Within HSE06, Pt on Si's site in 4H-SiC [P63mc] (4H polytype, charge -1, spin 3/2, on the hexagonal site of Si, about C3v symmetry, nucleus: C with 3 Si at 1.84 Å and 1 Pt at 2.09 Å, 2.09 Å from the atom with the most spin) is found to have a carbon-13 contact hyperfine coupling of 13.1 MHz, a dipolar ¹³C hyperfine coupling constant T (A∥ = a_iso + 2T) of 6.13 MHz, a Voronoi spin population of the atom of 0.256 electrons, a spin-up minus spin-down s occupation in the atom's PAW sphere of 0.009 electrons and a p-orbital spin population in the atom's PAW sphere of 0.115 electrons.